DFT results

r2SCAN+rVV10 gives Ga2Te2S3 [C2/m] a calculated band gap of 0.74 eV.